Calculated properties

According to HSE06 on r2SCAN geometries, an O atom (bonded to 3 Zn; 3.20 Å from the defect) at an O vacancy holding one H (charge +1; as H on metal; the missing O was bonded to 1 In and 3 Zn; nearest metals Zn at 1.7 Å, Zn at 1.9 Å, In at 2.2 Å, Zn at 2.5 Å and Ga at 3.6 Å) in amorphous In-Ga-Zn oxide (In:Ga:Zn = 1:1:4) (remark: such values missed their lab check; a learned potential made the glass) has a NQCC C_Q for ¹⁷O of 4.48 MHz. According to scalar-relativistic PBE0, an isolated pair of neutral Al and Co atoms (lowest electronic state found, relative to the separate atoms) (remark: not checked against measurements) has a pair interaction energy at an interatomic distance of 0.15 Å of 11778.3 eV, a pair interaction energy at an interatomic distance of 0.2 Å of 6739.2 eV, a pair interaction energy at an interatomic distance of 0.25 Å of 4303.6 eV, a pair interaction energy at an interatomic distance of 0.3 Å of 2824.6 eV, a pair interaction energy at an interatomic distance of 0.35 Å of 1900.6 eV and a pair interaction energy at an interatomic distance of 0.4 Å of 1323.2 eV. At the scalar-relativistic r2SCAN level, an isolated Ni⁰–Rb⁰ atom pair (most stable electronic state found within the spin-unrestricted approach) shows a 2M_S at R = 0.6 Å of 1, a 2M_S at R = 0.7 Å of 1, a 2M_S at R = 0.8 Å of 1, a 2M_S at R = 0.9 Å of 1, a 2M_S at R = 1 Å of 1 and a 2M_S at R = 1.1 Å of 1. At the r2SCAN+rVV10 level, adsorbed Mo(CO)6 on the NH-terminated TiN(111) surface, with NH groups occupying all of the next N positions (coverage 1.08 × 10¹⁴ cm⁻², molecular state) (remark: an idealized termination) shows a shortest nonbonded O···H distance between adsorbate O and surface H of 2.40 Å.